Simulation summary

r²SCAN on HSE06 geometries predicts that the N-Ge pair (Nᵢ–Ge(Ga)) in wurtzite GaN (P6₃mc, #186) (charge +1, spin 1/2, about C1 symmetry, nucleus: Ga with 4 N at 1.93 to 1.95 Å, 4.54 Å from the atom with the most spin) (remark: the isotropic part lacks core polarization; in a test radical the isotropic part was over 25% off the all-electron value) has an A_iso(⁶⁹Ga) of 18.0 MHz and a b(⁶⁹Ga) (axial hf term, A∥ = a + 2b) of 2.70 MHz.

DD-PBE0 on HSE06 geometries predicts that the Li-Al pair (Li(Ga)–Al(Ga)) in beta-Ga₂O₃ (C2/m, #12) (charge 0, spin 1, on the Ga site with 4 O at a mean 1.84 Å and the Ga site with 6 O at a mean 2.00 Å, about C1 symmetry, nucleus: Ga with 4 O at 1.81 to 1.89 Å, 1.89 Å from the atom with the most spin) (remark: the isotropic part lacks core polarization) has an A_iso(⁶⁹Ga) of -40.2 MHz and a b(⁶⁹Ga) (axial hf term, A∥ = a + 2b) of 0.64 MHz.